First-principles data

With HSE06+BSE, we obtain for Ca2Si3GeO10 [#2] a binding energy of the lowest direct exciton of 0.887 eV and a refractive index at 589 nm with excitons of 1.849. With r2SCAN, we obtain for BaSr3Ag4In4 [#6] a volume of 28.5 Å³/atom. With MACE-MPA-0 (machine-learned potential), we obtain for Ti4ZnInP2 [#187] a volume of 17.3 Å³/atom. Calculations on RbK2ReO4 [#82] (at 10 gigapascals) with HSE06 yield a calculated band gap of 3.75 eV. With r2SCAN, we obtain for TiCu4Al [Cmmm] a formation energy of -0.22 eV/atom. Calculations on wurtzite GaN [P63mc] (+2.4% uniaxial strain along [1-100]) with HSE06 yield a calculated band gap of 3.04 eV. Experiment gives unstrained GaN (wurtzite, P63mc) a band gap of 3.4 eV (at Γ). Calculations on CoCuIn3 [P3m1] (+3% biaxial strain in the (11-20) plane) with SevenNet-0 (machine-learned potential) yield an energy relative to the unstrained cell of 8.707 meV/atom and a mean in-plane stress, positive in tension of 2.289 GPa. With PET-OMat-S (machine-learned potential), we obtain for ScZrRu2 [#139] a volume of 17.0 Å³/atom. With MACE-MPA-0 (machine-learned potential), we obtain for Ba2HfSe4 [#139] a formation energy of -1.75 eV/atom. With r2SCAN, we obtain for CdSnS2 [#123] a density of 5.510 g/cm³, a mean distance to the nearest neighbour of 2.807 Å, a lattice constant a of 3.981 Å, a lattice constant c of 5.615 Å and a mean distance from the Cd site to its 6 nearest neighbours of 2.812 Å. Calculations on Sr2AgSb [#166] with LDA yield a volume of 28.7 Å³/atom. Calculations on InGa [P4/mmm] (on the lattice of InSn) with WC yield a density of states within about 0.2 eV of the Fermi level of 0.495 states/eV per atom. With PBEsol, we obtain for Al2TeSSe [#9] (remark: doubtful: two programs disagree under PBEsol) a volume of 27.9 Å³/atom. Calculations on SrLa2Ag [#99] with r2SCAN yield a density of states within about 0.2 eV of the Fermi level of 1.163 states/eV per atom, a Drude plasma energy (mean over directions) of 2.887 eV, a Drude plasma energy (in the basal plane) of 2.958 eV, a Drude plasma energy (along c) of 2.739 eV, a resistivity times mean free path, ρλ (mean over directions) of 20.57 10⁻¹⁶ Ω m² and a resistivity times mean free path, ρλ (in the basal plane) of 19.02 10⁻¹⁶ Ω m². Calculations on ZrV4W [#216] with r2SCAN yield a density of states within about 0.2 eV of the Fermi level of 1.466 states/eV per atom. With PBEsol, we obtain for LiCo2Si [Fm-3m] (on the lattice of LiRh2Si) (remark: without LO-TO splitting) a highest zone-center phonon frequency of 446 cm-1. With HSE06, we obtain for Ta2MoSi2 [#127] a calculated band gap of 0.00 eV. With r2SCAN, we obtain for Hg2PbGeP4 [#82] a volume of 24.7 Å³/atom. With LDA, we obtain for VNiAs [P-62m] (remark: doubtful: it includes the strain energy of another functional's geometry) a formation energy of -0.45 eV/atom. With PBEsol, we obtain for LiAgPb2I6 [R3] (at 2 GPa) a static dielectric constant of 15.8. With PET-OMat-S (machine-learned potential), we obtain for WGeSi [P4/mmm] a shear modulus (Hill average) of 142.8 GPa, a Young's modulus (Hill average) of 342.5 GPa, an elastic constant C11 of 333.5 GPa, an elastic constant C12 of 133.2 GPa, an elastic constant C13 of 85.72 GPa and an elastic constant C33 of 435.5 GPa. Calculations on Ru4Al3Sn [Pmmm] (on the lattice of Ru4Al3Ge) with PBEsol yield a calculated band gap of 0.00 eV. With MACE-MPA-0 (machine-learned potential), we obtain for GeSi8C [#160] a formation energy of 0.19 eV/atom. With MACE-MPA-0 (machine-learned potential), we obtain for CaGa2As2O7 [R32] a lowest optical phonon at the zone centre (negative if imaginary) of -62.51 cm⁻¹.